First-principles data

formula & space group & system & method & energy relative to the unstrained structure [meV per atom] & axial stress under uniaxial loading (tensile positive) [GPa] \\
\hline
NaAuTe & P6$_3$/mmc, no. 194 & +0.5% uniaxial strain along [0001] & DFT-PBE & 0.006 & 0.117 \\